First-principles data

- HfTi2Ru [P4/mmm]: PET-OMat-S (machine-learned potential) V/N 17.0 Å3/atom
- Al3GaP3Sb [Cm], at p = 4 GPa: PET-OMat-S (machine-learned potential) V/N 21.8 Å3/atom
- CoRuBaAs2 [I-4m2]: LDA V/N 19.5 Å3/atom
- IrCoCu2Al4 [Cmm2]: r²SCAN+SOC V/N 12.8 Å3/atom
- InHgZnY3 [I4/mmm]: r2SCAN V/N 25.0 Å3/atom
- ordered Cd0.5Mg0.5S [R3m]: PBEsol V/N 23.6 Å3/atom
- BiCdBa2As [Cmc2_1]: MACE-MPA-0 (machine-learned potential) V/N 37.2 Å3/atom
- CrTi2Mg [P4/mmm]: HISS V/N 16.7 Å3/atom